amorphous InGaZnO4, O atom (bonded to 3 Ga; to 1 In and 3 Ga without the defect; 2.79 Å from the defect) at an O vacancy (charge +2; the missing O was bonded to 1 In, 1 Ga and 1 Zn; nearest metals Ga at 2.3 Å, In at 2.5 Å, Zn at 2.7 Å, Ga at 2.7 Å and Ga at 3.2 Å)
functional: LAK on r²SCAN geometries
remark: such values missed their lab check; a learned potential made the glass
nuclear quadrupole coupling constant C_Q of ¹⁷O: 3.55 MHz

polar orthorhombic (Pca21) HfO2 with Zr on 75% of the cation sites, with the dopants filling adjacent cation planes in turn, normal to the polar phase's c axis, stress-free, Zr24Hf8O64 cell, single domain, axis 1 the long one and 3 along the polarization as counted from fluorite
functional: PBEsol
remark: not checked against measurements
elastic modulus C44: 84 GPa
elastic modulus C55: 87 GPa
elastic modulus C66: 125 GPa